Calculated properties

Q: What does PBEsol give for a (010)-oriented surface of PdAuSn₈ in #21 (5.8 Å thick)?
A: The DOS near EF (about ±0.2 eV) is 0.196 states/eV per atom.

Task: estimate the PW91 result for a sheet of ZrSeTe in P3m1 (3 layers).
Answer: DOS near EF (about ±0.2 eV) 0.253 states/eV per atom

Q: What does AM05 give for a (100)-oriented surface of LaNi₂Ge₂ in #139 (6.2 Å thick)?
A: The DOS near EF (about ±0.2 eV) is 0.729 states/eV per atom.

Q: What does PBE give for NiCdSn₂ in #164?
A: The DOS near EF (about ±0.2 eV) is 0.404 states/eV per atom and the ⟨vF⟩ is 8.371 10⁵ m/s.

Task: estimate the rSCAN result for the (001) surface of CaBi2 in Cmcm (4.5 Å film).
Answer: DOS near EF (about ±0.2 eV) 0.791 states/eV per atom

Task: estimate the PBE result for Nb₄CN₂ in #139.
Answer: DOS near EF (about ±0.2 eV) 0.474 states/eV per atom

Task: estimate the PBEsol result for a (100)-oriented surface of manganese phosphide (MnP) in #62 (7.7 Å thick).
Answer: DOS near EF (about ±0.2 eV) 0.856 states/eV per atom, spin polarisation near the Fermi level -7.25 % and largest local magnetic moment (spin contribution) 2.134 μ_B

Q: What does PBE give for the (110) surface of Au in Fm-3m (8.7 Å film)?
A: The DOS near EF (about ±0.2 eV) is 0.324 states/eV per atom.

Q: What does PBEsol give for a (10-10)-oriented surface of HfNb₂CN₂ in #164 (5.5 Å thick)?
A: The DOS near EF (about ±0.2 eV) is 0.481 states/eV per atom.

Q: What does PBEsol give for the (010) surface of AuAg in Pmmn (8.1 Å film) (remark: doubtful)?
A: The DOS near EF (about ±0.2 eV) is 0.323 states/eV per atom.

Q: What does LDA give for a (100)-oriented surface of RuNi in #12 (8.3 Å thick)?
A: The DOS near EF (about ±0.2 eV) is 1.366 states/eV per atom.

Task: estimate the PBEsol result for a (001)-oriented surface of FeB-type titanium monosilicide (10.0 Å thick).
Answer: DOS near EF (about ±0.2 eV) 0.858 states/eV per atom